Computed values

Calculations on rhombohedral Mg6AsPN2 (space group R32) with r²SCAN+rVV10 yield a ΔE_f of -0.92 eV per atom.
With HSE06, we obtain for monoclinic Dy2MgGeO6 (space group P21/c) a ΔE_f of -2.99 eV per atom.
Calculations on tetragonal Bi8Cu7RuO8Se8 (space group P-4m2) with r2SCAN yield a ΔE_f of -0.66 eV per atom.
Calculations on orthorhombic Sb(BF4)F4 (space group Cmcm) with rev-vdW-DF2 yield a ΔE_f of -2.44 eV per atom.